DFT results

* tetragonal NiPrSb$_{2}$ (P4/nmm): r²SCAN volume 24.0 Å³/atom
* triclinic NiN$_{2}$O$_{6}$ (P-1): r²SCAN+U+rVV10 energy of formation -0.55 eV/atom; vs observed: NiN2O6 (phase not stated): formation enthalpy -99.2 kcal/mol (298 K)